Simulation summary

## YCuTe2 (space group P3m1), temperature: 600, carriers: electrons, doping: 19
phonons at Γ and the response to a field (r2SCAN+rVV10) results
ε_static as supplied to AMSET: 16.6
effective POP energy: 22 meV